Computed values

TiWO5 in Pm, at 7.5 GPa
functional: r2SCAN meta-GGA
longest Ti bond length in the first coordination shell: 2.085 Å
volumetric change: -4.377 %

ordered TiPtGe0.5Si0.5 in Pmn21
functional: r2SCAN meta-GGA
longest Ti bond length in the first coordination shell: 3.413 Å

Ba3Ti2SnO9 in Amm2
functional: DFT (PBE)
longest Ti bond length in the first coordination shell: 2.127 Å

ordered PbHf0.5Ti0.5O3 in Pmm2, +1% uniaxial strain along [010]
functional: DFT (PBEsol)
longest Ti bond length in the first coordination shell: 2.030 Å
mean lateral strain ε_lat: -0.317 %